DFT results

| formula | space group | system | theory | remark | result |
|---|---|---|---|---|---|
| Rb2PdSe2 | Immm | neutral Rb vacancy, 35-atom cell, from the pure elements | r²SCAN+D3(BJ)-ATM | - | energy of formation 2.8 eV |
| SrPt₂GaGe(100) surface | P4/nmm | thickness t = 4.3 Å | DFT-HSE06 | doubtful: it includes the strain energy of another functional's geometry | surface energy per unit area 0.9 J/m² |
| antiperovskite Ba₃SnO | Pm-3m | S substitutional on Sn, 1 out of 7 | PET-OMat-S (machine-learned potential) | - | substitution energy -0.7 eV |
| CaMgCu | P2₁/c | - | optB88-vdW | - | DOS within ~0.4 eV of EF 0.568 states/eV per atom |
| IrIn | C2/m | (010) surface, 8.9 Å film | DFT-PBEsol | - | DOS within ~0.2 eV of EF 0.749 states/eV per atom |
| MnCuGa(10-10) surface | P-62m | thickness t = 20.1 Å | vdW-DF-cx | - | DOS within ~0.2 eV of EF 0.657 states/eV per atom; degree of spin polarisation around EF -40.36 %; max. atomic spin moment ms 3.814 μB |
| Sr₂LaCoMnO₇ | I4mm | neutral missing Sr atom (9-fold site), supercell of 48 atoms | BLYP | - | DOS within ~0.4 eV of EF 0.392 states/eV per atom; max. atomic spin moment ms 2.544 μB |
| Mg₄Y₅Ag | P4/mmm | Hf substitutional on Y (site 3 of 3), 1 out of 20 | r²SCAN+SOC | - | DOS within ~0.4 eV of EF 0.937 states/eV per atom |